1. Sr4Hf3NbO12 (No. 2): PBEsol excess enthalpy over a mechanical mixture of Pnma SrHfO3 and Pnma SrNbO3 26.71 meV per atom